Simulation summary

r2SCAN+rVV10 run on isolated tantalum adatom on the (110) surface of tungsten subjected to 1.5% tensile biaxial strain finished: d(ad–W), shortest, most stable site = 2.52 Å, adsorption height at the most stable site, measured from the clean surface's topmost atom = 1.89 Å, Bader charge at the preferred adsorption site = 0.29 e, adatom spin moment magnitude (Hirshfeld) at the preferred adsorption site = 0.00 μB
r2SCAN+rVV10 run on Ag adatom on bare WC(0001), W-terminated finished: d_min(adatom–W) at the saddle point of the lowest-energy hopping path = 2.70 Å, perpendicular height at the transition state for the most favourable hop, referenced to the clean surface's highest atom = 2.24 Å, q_Bader at the saddle point of the easiest hop = -0.15 e, adatom local spin magnetic moment, magnitude, by Hirshfeld analysis at the saddle of the minimum-barrier hop = 0.00 μB